compound  symmetry  system  method  result
PtCu  P4/mmm  external pressure of 3 GPa  WC  V/N 13.1 Å3/atom
K2AuCuO4  Amm2  -  SevenNet-0 (machine-learned potential)  bulk elastic modulus 39 GPa
GeSi2O6  C2  -1% biaxial strain in the (001) plane  GGA-PBE  ΔE vs. the undeformed cell 0.948 meV atom⁻¹; mean biaxial stress (tension positive) -0.777 GPa
CdI2-type HfSe2  -  uniaxial ε_[11-20] = +1.6%, ε_⊥ = 0  LDA  ΔE vs. the undeformed cell 2.108 meV atom⁻¹; uniaxial stress σ (positive in tension) 1.941 GPa
V2W3  C2/m  +3.6% [001] uniaxial strain  GGA-PBE  computed band gap E_g 0.00 eV
RbNaLi2O2  Pmn21  +1.2% [001] uniaxial strain  GGA-PBEsol  hole eff. mass (directional harmonic avg.) 1.815 m₀; ΔE vs. the undeformed cell 0.042 meV atom⁻¹; uniaxial stress σ (positive in tension) 0.321 GPa
PtAu  P4/mmm  -0.5% (110) biaxial strain  GGA-PBE  average DOS within approximately ±0.2 eV of the Fermi level 0.830 states/eV per atom; average band velocity magnitude at E_F 4.756 10⁵ m/s; ΔE vs. the undeformed cell 0.188 meV atom⁻¹; mean biaxial stress (tension positive) -0.481 GPa
LaScO3  P63/mmc  +3% [0001] uniaxial strain  GGA-PBEsol  ΔE vs. the undeformed cell 5.528 meV atom⁻¹; uniaxial stress σ (positive in tension) 4.163 GPa